Calculated properties

Na4CoO4 [P-1] | DFT-PBE | mean atomic volume: 14.1 Å^3/atom